Computed values

Within PBE+D3(BJ), SnZrS₃Se in P3m1, #156 is found to have a lattice constant a of 3.679 Å, a lattice constant c of 11.63 Å, a density of 4.689 g/cm³, a mean distance to the nearest neighbour of 2.591 Å, a shortest distance from S to its first shell of neighbours of 2.550 Å and a longest distance from S to its first shell of neighbours of 2.586 Å.

tetragonal MoSi₂ (uniaxially strained by +1.6% along [110]) was studied in PBE, where its lattice constant a equals 3.241 Å, its lattice constant c equals 7.855 Å, its density equals 6.125 g/cm³, its mean distance to the nearest neighbour equals 2.598 Å, its shortest distance from Si to its first shell of neighbours equals 2.589 Å and its longest distance from Si to its first shell of neighbours equals 2.671 Å. Measurements on unstrained MoSi2 (I4/mmm) find a density of 6.2 g/cm³ (pore-free). Measurements on unstrained MoSi2 (tetragonal, I4/mmm) find a = 3.2, c = 7.85 Å.